Crystal & Symmetry & Case & experiment & Theory & Remark & Formation energy [eV/atom] \\
\hline
ordered HgSn$_{0.5}$Ge$_{0.5}$P$_2$ & I-4 & - & - & MACE-MPA-0 (machine-learned potential) & - & 0.04 \\
Ca4Pt4ZnCd & Pmmm & 1 + 1 superlattice & - & DFT (r2SCAN) & - & -0.91 \\
HfNiGe & P-6m2 & - & - & PET-OMat-S (machine-learned potential) & - & -0.66 \\
YSiGe & P2/c & 2:2 superlattice & - & mBEEF & doubtful: it includes the strain energy of another functional's geometry & -0.49 \\
Hf$_2$NiCu$_3$AlGa & P3m1 & 3:3 superlattice & - & DFT (PBEsol) & - & -0.41 \\
MoSi2-type Cr$_2$Al & - & - & formation enthalpy -32.7 kJ/mol (C11) & AM05 & - & -0.12 \\
La$_2$Rh$_2$B$_2$CN & P4mm & 1:1 superlattice & - & DFT (PBEsol) & - & -0.81 \\
Cs$_2$LaScCd$_2$S$_6$ & C2/m & 1:1 superlattice & - & DFT (LDA) & - & -1.51 \\
D019 MoIr$_3$ & - & - & - & DFT (r2SCAN) & - & -0.36 \\
Sn$_3$Ge$_3$S$_2$Se$_2$Te$_2$ & Pmn2$_1$ & 2:2 superlattice & - & DFT (r2SCAN) & - & -0.21 \\
AgAuAl$_2$S$_4$ & P3m1 & 1:1 superlattice & - & PET-OMat-S (machine-learned potential) & - & -0.62 \\
Co2ZrSiGe & Cmmm & 1 + 1 superlattice & - & DFT (PBEsol) & - & -0.72 \\
Sn$_3$Se & Pmm2 & - & - & SevenNet-0 (machine-learned potential) & - & -0.21 \\
PtMn$_4$ & I4/m & - & - & MS-B86bl & not the ground state; doubtful & 0.14 \\
TiFe$_4$Zn & F-43m & - & - & DFT (PBEsol) & doubtful & -0.19 \\
Hf4AgHgN2 & P-3m1 & 2 + 2 superlattice & - & hybrid DFT (HSE06) & - & -0.95 \\